Simulation summary

formula; space group; system; method; length of lattice vector a [Å]; cell parameter along the c axis [Å]; average of the 6 shortest interatomic distances from the doping site [Å]; relative change in volume per atom [%]
LaCuO3; R-3c; As substituting for Cu, 1 in 8; DFT (r2SCAN); 5.517; 13.21; 1.829; 1.323